| Formula | System | Functional | Remark | Result |
|---|---|---|---|---|
| B2H6 adsorbed on amorphous SiO2 with 4.1 Si-CH3 per nm² | coverage 0.69 per nm², intact | r2SCAN+rVV10 | one small patch, and a learned potential made the glass | surface deformation energy 0.00 eV; molecular deformation energy on adsorption 0.00 eV; adsorbate-slab interaction energy, excluding deformation energies -0.33 eV; nonlocal correlation contribution to the adsorption energy (dispersion) -0.20 eV |
| imidazole adsorbed on amorphous Al2O3 with 7.2 OH per nm² | coverage 0.90 per nm², intact | r2SCAN+rVV10 | one small patch, and a learned potential made the glass; the surface is metastable, as it has a lower form | surface deformation energy 0.66 eV; molecular deformation energy on adsorption 0.05 eV; adsorbate-slab interaction energy, excluding deformation energies -2.26 eV; nonlocal correlation contribution to the adsorption energy (dispersion) -0.26 eV |
| Si(OEt)4 adsorbed on bare β-Ga2O3(010) | molecularly adsorbed at 0.73 per nm² | r2SCAN+rVV10 | the surface is metastable, as it has a lower form; a bond of the surface opens | surface deformation energy 2.49 eV; molecular deformation energy on adsorption 5.73 eV; adsorbate-slab interaction energy, excluding deformation energies -11.88 eV; nonlocal correlation contribution to the adsorption energy (dispersion) -0.88 eV |
| PhSH adsorbed on hydroxylated monoclinic ZrO2(-111), with 4.5 bridging OH per nm² | molecularly adsorbed at 0.75 per nm² | r2SCAN+rVV10 | at best metastable, as a reacted form is lower in r2SCAN+rVV10 | surface deformation energy 0.10 eV; molecular deformation energy on adsorption 0.01 eV; adsorbate-slab interaction energy, excluding deformation energies -1.22 eV; nonlocal correlation contribution to the adsorption energy (dispersion) -0.47 eV |
| B2H6 on the pristine bixbyite Y2O3 (111) surface | molecularly adsorbed at 0.52 per nm² | r2SCAN+rVV10 | at best metastable, as a reacted form is lower in r2SCAN+rVV10 | surface deformation energy 0.03 eV; molecular deformation energy on adsorption 0.04 eV; adsorbate-slab interaction energy, excluding deformation energies -0.74 eV; nonlocal correlation contribution to the adsorption energy (dispersion) -0.21 eV |
| aniline adsorbed on Si(111), with one CH3 on each top Si atom | coverage 0.87 per nm², intact | r2SCAN+rVV10 | - | surface deformation energy 0.01 eV; molecular deformation energy on adsorption 0.00 eV; adsorbate-slab interaction energy, excluding deformation energies -0.45 eV; nonlocal correlation contribution to the adsorption energy (dispersion) -0.28 eV |
| ZnEt2 adsorbed on bare β-Mo2N(001) | molecularly adsorbed at 0.69 per nm² | r2SCAN+rVV10 | the surface is metastable, as it has a lower form; at best metastable, as a reacted form is lower in r2SCAN+rVV10 | surface deformation energy 0.27 eV; molecular deformation energy on adsorption 0.81 eV; adsorbate-slab interaction energy, excluding deformation energies -3.43 eV; nonlocal correlation contribution to the adsorption energy (dispersion) -0.63 eV |
| acetic acid adsorbed on bare Cu(111) | coverage 1.14 per nm², intact | r2SCAN+rVV10 | - | surface deformation energy 0.05 eV; molecular deformation energy on adsorption 0.08 eV; adsorbate-slab interaction energy, excluding deformation energies -0.80 eV; nonlocal correlation contribution to the adsorption energy (dispersion) -0.25 eV |
| nitrogen adatom on a clean tungsten (110) surface | adsorbate density 0.88 nm^-2 | r2SCAN+rVV10 | - | surface deformation energy 0.12 eV; adsorbate-slab interaction energy, excluding deformation energies -7.08 eV; nonlocal correlation contribution to the adsorption energy (dispersion) -0.12 eV; ΔZPVE upon adsorption 0.08 eV; maximum harmonic frequency of the adsorbate 577 cm⁻¹ |
| tBuOH adsorbed on β-Si3N4(0001) with 6.0 NH2 and 6.0 NH per nm² | coverage 0.67 per nm², intact | r2SCAN+rVV10 | - | surface deformation energy 0.41 eV; molecular deformation energy on adsorption 0.03 eV; adsorbate-slab interaction energy, excluding deformation energies -1.07 eV; nonlocal correlation contribution to the adsorption energy (dispersion) -0.32 eV |
| WF6 on bare TiN(111) (Ti termination) | molecularly adsorbed at 1.08 per nm² | r2SCAN+rVV10 | partly dissociated, with a bond stretched by over 18%; the slab's magnetism is unchecked; the slab's magnetism is probably much exaggerated; at best metastable, as a reacted form is lower in r2SCAN+rVV10 | surface deformation energy 0.04 eV; molecular deformation energy on adsorption 4.50 eV; adsorbate-slab interaction energy, excluding deformation energies -7.71 eV; nonlocal correlation contribution to the adsorption energy (dispersion) -0.40 eV |
| H2S precursor or reactant on an unpassivated monoclinic HfO2(001) surface | molecularly adsorbed at 0.95 per nm² | r2SCAN+rVV10 | the surface is metastable, as it has a lower form; at best metastable, as a reacted form is lower in r2SCAN+rVV10 | surface deformation energy 0.16 eV; molecular deformation energy on adsorption 0.02 eV; adsorbate-slab interaction energy, excluding deformation energies -1.25 eV; nonlocal correlation contribution to the adsorption energy (dispersion) -0.20 eV; ΔZPVE upon adsorption 0.08 eV; maximum harmonic frequency of the adsorbate 2606 cm⁻¹ |
| phenol adsorbed on bare Ru(0001) | molecularly adsorbed at 0.99 per nm² | r2SCAN+rVV10 | - | surface deformation energy 0.17 eV; molecular deformation energy on adsorption 0.98 eV; adsorbate-slab interaction energy, excluding deformation energies -4.07 eV; nonlocal correlation contribution to the adsorption energy (dispersion) -0.83 eV |
| fluorine adatom on a clean gold (111) surface | adsorbate density 0.86 nm^-2 | r2SCAN+rVV10 | the real surface's reconstruction is left out | surface deformation energy 0.22 eV; adsorbate-slab interaction energy, excluding deformation energies -3.18 eV; nonlocal correlation contribution to the adsorption energy (dispersion) -0.11 eV; ΔZPVE upon adsorption 0.03 eV; maximum harmonic frequency of the adsorbate 268 cm⁻¹ |
| ZnEt2 adsorbed on bare AlN(10-10) | coverage 0.59 per nm², intact | r2SCAN+rVV10 | at best metastable, as a reacted form is lower in r2SCAN+rVV10 | surface deformation energy 0.57 eV; molecular deformation energy on adsorption 1.59 eV; adsorbate-slab interaction energy, excluding deformation energies -4.51 eV; nonlocal correlation contribution to the adsorption energy (dispersion) -0.48 eV |
| Ta(NtBu)(NEt2)3 adsorbed on bare Mo(110) | coverage 0.65 per nm², intact | r2SCAN+rVV10 | - | surface deformation energy 0.68 eV; molecular deformation energy on adsorption 6.35 eV; adsorbate-slab interaction energy, excluding deformation energies -10.53 eV; nonlocal correlation contribution to the adsorption energy (dispersion) -2.00 eV |
| BuNH2 adsorbed on amorphous Si2N2O with 1.7 NH2, 3.4 OH and 3.4 NH per nm² | molecularly adsorbed at 0.85 per nm² | r2SCAN+rVV10 | one small patch, and a learned potential made the glass; the surface is metastable, as it has a lower form | surface deformation energy 0.51 eV; molecular deformation energy on adsorption 0.03 eV; adsorbate-slab interaction energy, excluding deformation energies -1.52 eV; nonlocal correlation contribution to the adsorption energy (dispersion) -0.30 eV |
| CF2 on clean Ni(111) | molecularly adsorbed at 1.20 per nm² | r2SCAN+rVV10 | - | surface deformation energy 0.08 eV; molecular deformation energy on adsorption 0.12 eV; adsorbate-slab interaction energy, excluding deformation energies -2.82 eV; nonlocal correlation contribution to the adsorption energy (dispersion) -0.23 eV; ΔZPVE upon adsorption 0.05 eV; maximum harmonic frequency of the adsorbate 1028 cm⁻¹ |
| BCl3/Ge(100)-(2×1)-Cl (one Cl bonded to each dimer atom) | molecularly adsorbed at 0.78 per nm² | r2SCAN+rVV10 | - | surface deformation energy 0.00 eV; molecular deformation energy on adsorption 0.00 eV; adsorbate-slab interaction energy, excluding deformation energies -0.25 eV; nonlocal correlation contribution to the adsorption energy (dispersion) -0.18 eV; ΔZPVE upon adsorption 0.01 eV; maximum harmonic frequency of the adsorbate 948 cm⁻¹ |
| HF adsorbed on a bare anatase TiO2(101) slab | molecularly adsorbed at 0.86 per nm² | r2SCAN+rVV10 | - | surface deformation energy 0.20 eV; molecular deformation energy on adsorption 0.03 eV; adsorbate-slab interaction energy, excluding deformation energies -0.93 eV; nonlocal correlation contribution to the adsorption energy (dispersion) -0.10 eV; ΔZPVE upon adsorption 0.08 eV; maximum harmonic frequency of the adsorbate 3401 cm⁻¹ |
| aniline adsorbed on a free monolayer of MoS2 | molecularly adsorbed at 0.72 per nm² | r2SCAN+rVV10 | - | surface deformation energy 0.00 eV; molecular deformation energy on adsorption 0.00 eV; adsorbate-slab interaction energy, excluding deformation energies -0.64 eV; nonlocal correlation contribution to the adsorption energy (dispersion) -0.41 eV |
| SF6 at the OH-terminated 4H-SiC(0001) surface, one OH per topmost Si | molecularly adsorbed at 1.02 per nm² | r2SCAN+rVV10 | an idealized termination | surface deformation energy 0.00 eV; molecular deformation energy on adsorption 0.00 eV; adsorbate-slab interaction energy, excluding deformation energies -0.24 eV; nonlocal correlation contribution to the adsorption energy (dispersion) -0.18 eV |
| TiI4 adsorbed on bare CoSi2(111), ending in a Si-Co-Si trilayer | coverage 0.91 per nm², intact | r2SCAN+rVV10 | partly dissociated, with a bond stretched by over 18%; at best metastable, as a reacted form is lower in r2SCAN+rVV10 | surface deformation energy 0.44 eV; molecular deformation energy on adsorption 3.23 eV; adsorbate-slab interaction energy, excluding deformation energies -6.08 eV; nonlocal correlation contribution to the adsorption energy (dispersion) -0.88 eV; ΔZPVE upon adsorption 0.00 eV; maximum harmonic frequency of the adsorbate 302 cm⁻¹ |